r2SCAN+rVV10 predicts that Ti3AlC2 (P63/mmc) has a formation enthalpy of -0.90 eV atom⁻¹.
r2SCAN+rVV10 predicts that orthorhombic LiTiO(AsO4) (Pnma, orthorhombic) has a formation enthalpy of -2.38 eV atom⁻¹.
r²SCAN gives orthorhombic HoTcAl (Imma, orthorhombic) a formation enthalpy of -0.49 eV atom⁻¹.
r²SCAN gives CaMg6Ga2 (P4/mmm) a formation enthalpy of -0.19 eV atom⁻¹.